First-principles data

## tetragonal TcIn14Al16SnSb32 (P-42m)
r2SCAN+rVV10 results
remark: the magnetic order is undecided
net spin moment: 0.01 μB per atom

## rocksalt-derived Mg2NbN3 (C2/m)
HSE06 hybrid DFT results
theoretical minimum direct energy gap: 2.17 eV
bandgap calculated with spin–orbit coupling (SOC): 1.76 eV

## MnP-type PdGe (Pnma), (001) surface
r2SCAN meta-GGA results
work function φ: 4.62 eV

## tetragonal Ba5Sb4Te3 (I4/mmm)
r2SCAN+rVV10 results
mass density: 5.53 g/cm³
formation energy ΔE_cp relative to the most competing phases: 196 meV atom⁻¹
cohesive energy of the solid: 3.80 eV per atom
density of states at the Fermi level: 0.34 per eV per atom

## cubic intermetallic Ti6PdZn (F4132)
r2SCAN+rVV10 results
shear modulus G: 54 GPa
modulus of elasticity in tension: 143 GPa

## Fe2CoB3 (P-1), (102) surface
r2SCAN meta-GGA results
work function φ: 5.11 eV

## hexagonal KC6 (potassium carbide) (P63/mmc), (0001) slab
r2SCAN meta-GGA results
surface energy: 0.22 J/m²

## orthorhombic TaS2Cl2 (Fddd)
G0W0@r2SCAN (with r2SCAN's spin-orbit coupling added) results
theoretical min. direct gap (G0W0, incl. SOC): 2.84 eV
theoretical offset of the smallest direct gap above the band gap in G0W0 with SOC: 0.02 eV

## ZrGa2Ge (Amm2)
r2SCAN meta-GGA results
cell volume per atom: 17.7 Å3/atom

## orthorhombic CuHgI3 (copper mercury iodide) (C2221)
r2SCAN+rVV10 results
compression modulus: 21 GPa

## Hf3O3N2 (Cmcm)
r2SCANh results
theoretical band gap: 4.49 eV

## triclinic KNaSi2O5 (P-1)
r2SCAN+rVV10 results
compression modulus: 35 GPa